First-principles data

## Mn-Ni compound Mn<sub>3</sub>Ni [I4/mmm], (100) facet, 3.5 Å film
PBEsol+SOC results
work function Φ: 3.82 eV

## K<sub>3</sub>Ag<sub>3</sub>As<sub>2</sub> (potassium silver arsenide) [R-3m]
DFT-HSE06 results
E<sub>form</sub>: -0.41 eV atom⁻¹